Calculations on CsInS2 in #166 with WC yield an electron effective mass m* of 0.20 mₑ.

With DFT-r2SCAN, we obtain for Y2AgAuTe in #187 (external pressure of 6 GPa) (remark: without LO-TO splitting) a highest optical phonon frequency at Γ of 215 cm⁻¹.

Calculations on Ta2Nb3HfC6 in P3m1 (on the lattice of Ta2Nb3VC6) with DFT-PBEsol yield an intrinsic resistivity at 300 K of 18.2 micro-ohm cm.

With DFT-r2SCAN, we obtain for Hf5ZrGa3O3 in #8 a calculated E_g of 0.00 eV.

With DFT-HSE06, we obtain for LuTaS4 in #15 (+1% uniaxial strain parallel to [001]) (remark: without LO-TO splitting) a highest optical phonon frequency at Γ of 442 cm⁻¹.

Calculations on Ge3S5Se in #8 (biaxially strained by +3% in the (001) plane, cell otherwise fixed) with rVV10 yield a calculated minimum direct energy gap of 0.232 eV.

Calculations on Sn2GeSi5 in #35 with PET-OMAD-S (machine-learned potential) yield a K_0 of 69 GPa.

Calculations on W2PtNi in #25 with DFT-r2SCAN yield a volume per atom of 14.3 Å³/atom.

Calculations on BaZnAl3 in #119 with DFT-r2SCAN yield a phonon contribution to the basal-plane electrical resistivity at room temperature of 21.24 micro-ohm cm, a c-axis electron-phonon resistivity at room temperature of 34.23 micro-ohm cm, an e-ph coupling constant of 0.442 and an electronic mean free path at room temperature of 7.843 nm.

With PET-OMat-S (machine-learned potential), we obtain for KMnF2Cl2 in #123 (remark: without LO-TO splitting) a highest optical phonon frequency at Γ of 448 cm⁻¹.

Calculations on Pb3Te4 in #166 with r²SCAN+rVV10 (remark: without LO-TO splitting) yield a highest optical phonon frequency at Γ of 118 cm⁻¹.

Calculations on Zn5S2SeTe2 in R3m with DFT-PBEsol yield a minimum optical phonon frequency ω_min at the Γ point (imaginary modes negative) of 32.91 cm⁻¹.

With DFT-r2SCAN, we obtain for Fe3Pd2 in #139 a net spin moment of 1.86 Bohr magnetons per atom.

Calculations on Ca2GeS3 in #164 with PET-MAD-S 1.6 (machine-learned potential) yield a C44 of 50.11 GPa, a Hill-averaged Poisson ratio of 0.227, a longitudinal wave velocity of the polycrystalline aggregate of 6.121 km s⁻¹, a transverse acoustic velocity v_T in polycrystalline form of 3.637 km s⁻¹ and a Debye temperature Θ_D from the average sound velocity of 424.9 K.

Calculations on TiAuAl in #187 with GAM yield an electronic density of states near the Fermi level (within about 0.2 eV) of 0.806 states/eV per atom, an avg. Fermi velocity v_F of 3.032 10⁵ m/s, a direction-averaged Drude plasma frequency of 3.704 eV, a ħω_p,ab of 2.670 eV, a free-carrier plasma energy in the c direction of 5.186 eV and a product of resistivity and electron mean free path, averaged over directions of 13.34 10⁻¹⁶ Ω m².

Calculations on RbIn2 in #74 (using the CsIn2 cell parameters) with DFT-PBEsol (remark: without LO-TO splitting) yield a highest optical phonon frequency at Γ of 111 cm⁻¹.